Computed values

Within r²SCAN+D3(BJ), a substitutional Ga impurity at the Si site in Rh$_{2}$AgSi (rhodium silver silicide) (P4/mmm) (substitution level 1/8) is found to have a N(E) within ~0.4 eV of E$_{F}$ of 0.461 states/eV per atom.
Within AM05, intermetallic Zr$_{3}$Ag (Pm-3n) is found to have a N(E) within ~0.4 eV of E$_{F}$ of 1.180 states/eV per atom.
Within LDA, a neutral vacancy on the Ir sublattice in intermetallic MnIrCoAl (F-43m) (supercell size: 32 atoms) is found to have a N(E) within ~0.4 eV of E$_{F}$ of 0.740 states/eV per atom, a spin polarization near E$_{F}$ of 64.87 %, a cell spin magnetic moment of 29.39 μB and a largest atomic spin magnetic moment of 2.897 μB.
Within PBEsol, a neutral Ni-on-Fe antisite in intermetallic Fe$_{2}$Ni$_{7}$ (P-31m) (supercell size: 27 atoms) is found to have a N(E) within ~0.4 eV of E$_{F}$ of 1.136 states/eV per atom, a spin polarization near E$_{F}$ of -57.96 %, a cell spin magnetic moment of 27.48 μB and a largest atomic spin magnetic moment of 2.688 μB.